DFT results

formula  system  functional  remark  lower limit of log10 of the uptake rate on Mo(110) over that on SiO2 (550 °C)  upper limit of log10 of the uptake rate on Mo(110) over that on SiO2 (550 °C)
clean Mo(110) surface versus an a-SiO2 surface with 4.1 OH groups per nm²  initial uptake of MoOCl4 after the inhibitor aniline (100 Pa; a full layer wherever it stays), precursor at 10 Pa  transition-state theory on optB88-vdW//r2SCAN+rVV10 (no better than guessing on published processes)  r2SCAN+rVV10 missed its lab check on sticking probabilities; first steps on ideal surfaces, not a film's selectivity; one patch of a glass that a learned potential made; the limits are for a further step that takes 1 s or no time; the slab has a lower form; this approach missed its lab check on selectivity; uptake on Mo(110) may be too high  -3.3  2.4